formula; space group; case; method; result; observed
KCu2H3P2O8F2; C2/m; -; DFT-r2SCAN; "volumetric mass density 3.32 g/cm³; E_hull (compound itself excluded from the hull) 5 meV atom⁻¹; crystal binding energy relative to isolated atoms 4.43 eV/atom"; -
Ta27Re26; Pm-3m; no spin; DFT-r2SCAN; "volumetric mass density 18.60 g/cm³; crystal binding energy relative to isolated atoms 8.21 eV/atom; density of states at the Fermi level 0.248 per eV per atom"; -
YScSi; I4/mmm; -; DFT-PBEsol; "volumetric mass density 4.06 g/cm³; E_hull (compound itself excluded from the hull) 2 meV atom⁻¹; density of states at the Fermi level 1.29 per eV per atom"; -
Cu12AsSe3S2; P-1; -; DFT-PBEsol; "volumetric mass density 6.86 g/cm³; E_hull (compound itself excluded from the hull) 44 meV atom⁻¹; density of states at the Fermi level 0.34 per eV per atom"; -
CsAg2Se2; I4/mmm; -; DFT-r2SCAN; "volumetric mass density 5.99 g/cm³; E_hull (compound itself excluded from the hull) 39 meV atom⁻¹; density of states at the Fermi level 0.67 per eV per atom"; -
MgRh3Be; Pm-3m; -; r²SCAN+rVV10; "volumetric mass density 8.18 g/cm³; E_hull (compound itself excluded from the hull) 378 meV atom⁻¹; crystal binding energy relative to isolated atoms 4.69 eV/atom; density of states at the Fermi level 0.68 per eV per atom"; -
Sc8Se3S4; C2/m; -; DFT-r2SCAN; "volumetric mass density 4.07 g/cm³; E_hull (compound itself excluded from the hull) 71 meV atom⁻¹; crystal binding energy relative to isolated atoms 5.27 eV/atom; density of states at the Fermi level 0.45 per eV per atom"; -
Nb6SiS14; P1; -; r²SCAN+rVV10; "volumetric mass density 4.14 g/cm³; E_hull (compound itself excluded from the hull) 92 meV atom⁻¹; crystal binding energy relative to isolated atoms 5.26 eV/atom"; -
VIr2Pt6; P-31m; -; DFT-r2SCAN; "volumetric mass density 20.03 g/cm³; E_hull (compound itself excluded from the hull) 87 meV atom⁻¹; crystal binding energy relative to isolated atoms 6.08 eV/atom; density of states at the Fermi level 1.15 per eV per atom"; -
Ag2HgGeSe2S2; P1; -; DFT-r2SCAN; "volumetric mass density 6.00 g/cm³; E_hull (compound itself excluded from the hull) 6 meV atom⁻¹; crystal binding energy relative to isolated atoms 2.90 eV/atom"; -
AlC8; P6/mmm; -; DFT-r2SCAN; "volumetric mass density 1.71 g/cm³; E_hull (compound itself excluded from the hull) 364 meV atom⁻¹; crystal binding energy relative to isolated atoms 6.85 eV/atom; density of states at the Fermi level 0.24 per eV per atom"; -
TaIrSn; P42/mmc; -; DFT-r2SCAN; "volumetric mass density 13.71 g/cm³; E_hull (compound itself excluded from the hull) 40 meV atom⁻¹; crystal binding energy relative to isolated atoms 6.69 eV/atom"; -
InSb3O6(PO4)2; P1; -; r²SCAN+rVV10; "volumetric mass density 5.52 g/cm³; E_hull (compound itself excluded from the hull) 93 meV atom⁻¹; crystal binding energy relative to isolated atoms 4.74 eV/atom"; -
MgNi7Si4O16; R-3m; -; r²SCAN+U; "volumetric mass density 5.10 g/cm³; E_hull (compound itself excluded from the hull) 7 meV atom⁻¹"; -
KLi9Ba17Sc9Si18; Pmm2; -; r²SCAN+rVV10; "volumetric mass density 3.70 g/cm³; E_hull (compound itself excluded from the hull) 22 meV atom⁻¹; crystal binding energy relative to isolated atoms 3.82 eV/atom; density of states at the Fermi level 0.31 per eV per atom"; -
RhTiVO6; P42nm; -; r²SCAN+U; "volumetric mass density 5.37 g/cm³; E_hull (compound itself excluded from the hull) 36 meV atom⁻¹"; -
Sc8Te7; I4/mmm; -; r²SCAN+rVV10; "volumetric mass density 5.37 g/cm³; crystal binding energy relative to isolated atoms 4.57 eV/atom; density of states at the Fermi level 0.367 per eV per atom"; -
titanium(IV) telluride (TiTe2); R-3m; -; r²SCAN+rVV10; "volumetric mass density 5.94 g/cm³; E_hull (compound itself excluded from the hull) 12 meV atom⁻¹; crystal binding energy relative to isolated atoms 4.13 eV/atom; density of states at the Fermi level 0.40 per eV per atom"; "TiTe2 (CdI2 type, P-3m1): density = 6.26 g/cm³ (X-ray diffraction); TiTe2 (P-3m1): cohesive energy = 3.84 eV per atom (heats of formation)"
Mg3WO6; Pa-3; -; DFT-r2SCAN; "volumetric mass density 4.95 g/cm³; crystal binding energy relative to isolated atoms 5.72 eV/atom"; -
Ca2LuTaO6; Pc; -; DFT-r2SCAN; "volumetric mass density 6.83 g/cm³; E_hull (compound itself excluded from the hull) 37 meV atom⁻¹; crystal binding energy relative to isolated atoms 6.77 eV/atom"; -
spinel CdSc2S4; -; -; DFT-r2SCAN; "volumetric mass density 3.51 g/cm³; E_hull (compound itself excluded from the hull) -21 meV atom⁻¹; crystal binding energy relative to isolated atoms 4.81 eV/atom"; -
CsLiGa2Te2Se2; P21/m; -; r²SCAN+rVV10; "volumetric mass density 4.68 g/cm³; E_hull (compound itself excluded from the hull) 61 meV atom⁻¹; crystal binding energy relative to isolated atoms 3.27 eV/atom"; -
Hf5Zr3N2; Ibam; -; DFT-r2SCAN; "volumetric mass density 10.68 g/cm³; E_hull (compound itself excluded from the hull) 117 meV atom⁻¹; crystal binding energy relative to isolated atoms 6.57 eV/atom; density of states at the Fermi level 0.83 per eV per atom"; -
Mg3CdBeTe5; P21; -; r²SCAN+rVV10; "volumetric mass density 4.45 g/cm³; E_hull (compound itself excluded from the hull) 19 meV atom⁻¹; crystal binding energy relative to isolated atoms 3.11 eV/atom"; -